Computed values

At the r²SCAN level, α-TeO2 (P41212) (-3.6% uniaxial strain along [110]) shows an electron effective mass of 0.84 m0. At the LDA level, cadmium mercury zinc sulfide (Cd4HgZnS6) (Cm) (at 3 gigapascals) shows an electron effective mass of 0.08 m0. According to TPSS, AgSbHf2O6 (R3) has an electron effective mass of 1.18 m0. At the MS2 level, yttrium orthoniobate (I41md) (remark: doubtful) shows an electron effective mass of 2.62 m0.